Calculated properties

Within HSE06, N incorporated on the O sublattice in monoclinic ZrO2 (3-fold Zr-coordinated O site, mean distance 2.09 Å, total magnetic moment 1 μB for q = 0 and 0 μB for q = -1, metastable configuration for q = -1) (remark: one charge is never the lowest (negative U); such values missed their lab check) is found to have a full width at half maximum of the emission band at 0 K for electron capture at charge 0 of 0.56 eV.

Within HSE06, Ir incorporated on the Al sublattice in wurtzite AlN (total magnetic moment 3 μB for q = -1 and 2 μB for q = -2) (remark: such values missed their lab check) is found to have an emission FWHM at 0 K for hole capture in charge state -2 of 0.44 eV.

Cr on Si's site in Si2N2O (space group Cmc21) (net spin 3 μB at charge -3 and 4 μB at charge -4) was studied in HISS (remark: one charge is never the lowest (negative U); the same atoms are lower as another defect; the spin is unsure; an unsure charge correction; such values missed their lab check), where its emission FWHM at 0 K for hole capture in charge state -4 equals 0.58 eV.

Within DD-r²SCAN, substitutional Rh in cubic diamond (C) (total magnetic moment 1 μB for q = 0 and 0 μB for q = -1) (remark: the spin is unsure; such values missed their lab check) is found to have an emission FWHM at 0 K for hole capture in charge state -1 of 0.24 eV.

Mg on Si's site next to Si on C's site in 4H-SiC (space group P63mc) (on the quasi-cubic site of C and the quasi-cubic site of Si, net spin 0 μB at charge 0 and 1 μB at charge -1) was studied in HISS (remark: such values missed their lab check), where its full width at half maximum of the emission band at 0 K for electron capture at charge 0 equals 0.38 eV and its emission FWHM at 0 K for hole capture in charge state -1 equals 0.35 eV.

Within DD-r²SCAN, a vacancy–Sc defect pair (V_O–Sc_Hf) in m-HfO2 (3-fold Hf-coordinated O site, mean distance 2.08 Å, total magnetic moment 1 μB for q = 0 and 0 μB for q = -1, metastable configuration for q = -1) (remark: the host also self-traps holes; such values missed their lab check) is found to have an emission FWHM at 0 K for hole capture in charge state -1 of 0.50 eV.

Within DD-r²SCAN, a H–W defect pair (H_i–W_Hf) in hafnium zirconium oxide HfZrO4 (space group No. 7) (total magnetic moment 1 μB for q = 0 and 2 μB for q = -1, metastable configuration at q = 0) (remark: such values missed their lab check) is found to have a full width at half maximum of the emission band at 0 K for electron capture at charge 0 of 0.56 eV.

A vacancy–S defect pair (V_O–S_O) in monoclinic Ga2O3 (at O sites with 3 Ga neighbors (average 1.91 Å) and 3 Ga neighbors (average 1.91 Å), spin moment 1 μB in the +1 charge state and 0 μB in the 0 charge state, with the 0 charge state in a metastable structure) was studied in r²SCAN (remark: one charge is never the lowest (negative U); the host also self-traps holes; such values missed their lab check), where its emission FWHM at 0 K for hole capture in charge state 0 equals 0.48 eV.